cubic perovskite BaTiO3, biaxial ε∥ = -3%, (001) plane by DFT-PBEsol -> strain energy 27.86 meV per atom, average in-plane stress (tensile positive) -12.45 GPa